Calculated properties

PbTi2SnO6 (space group No. 225), at 8 GPa / HSE06 / theoretical minimum direct band gap: 2.196 eV
NaInO2 (space group R-3m) / LDA (VWN) / theoretical minimum direct band gap: 2.028 eV; vs observed: band gap 3.9 eV (powder)
Sn5Ge3O8 (space group No. 99), +1.2% biaxial strain in the (001) plane / HSE06@PBE / theoretical minimum direct band gap: 2.016 eV
GeSiO4 (space group I41md), -3% biaxial strain in the (001) plane / QSGW / theoretical minimum direct band gap: 7.705 eV